First-principles data

At the r²SCAN ΔSCF on r²SCAN+rVV10 geometries level, a C atom (bonded to 3 F and C; C-F 1.33 to 1.37 Å, C-C 1.53 Å) of intact adsorbed hexafluoroacetylacetone (enol) on clean (100) surface of MgO (coverage 0.71 per nm²) (remark: its lab check passed, but had no case like this; at best metastable, as a reacted form is lower; a bond of the surface opens; less sure, as electrons probably drifted into a level that the hole pulls down) shows a C 1s binding energy (referenced to the vacuum level of the adsorbate-free surface, calibrated to one measured line) of 296.56 eV.
According to PBEsol ΔSCF on r²SCAN+rVV10 geometries, a C atom (in C4H13HfN2O; bonded to 3 H and N; one of 4 alike) of the adsorbed product of the step O-Hf(NMe2)3* + H2O → O-Hf(NMe2)2(OH)* + HNMe2 (earlier: Hf(NMe2)4 binds at O-H and loses NMe2 as HNMe2) on hydroxylated h-La$_{2}$O$_{3}$(0001) with 10.0 OH nm⁻² (coverage 0.83 per nm²) (remark: its lab check passed, but had no case like this; one of several forms of this termination; the surface is metastable, as it has a lower form; the product may have lower forms; a little less sure, as it converged slowly) has a C 1s binding energy (referenced to the vacuum level of the adsorbate-free surface, calibrated to one measured line) of 288.89 eV.
At the PBEsol ΔSCF on r²SCAN+rVV10 geometries level, a C atom (bonded to 2 F, and to 3 Mo of the surface) of intact adsorbed CF2 on bare Mo(110) (coverage 0.89 per nm²) (remark: its lab check passed, but had no case like this; at best metastable, as a reacted form is lower) shows a C 1s binding energy (referenced to the Fermi level, calibrated to one measured line) of 286.80 eV.
According to PBEsol ΔSCF on r²SCAN+rVV10 geometries, a C atom (in CH3; bonded to 3 H, and to Pt of the surface) of the adsorbed product of the step AlMe2(OiPr) → AlMe(OiPr)* + Me* on bare Pt(111) (coverage 0.94 per nm²) (remark: its lab check passed, but had no case like this; the program warned about the relaxation's electronic state; the product may have lower forms) has a C 1s binding energy (referenced to the Fermi level, calibrated to one measured line) of 282.94 eV.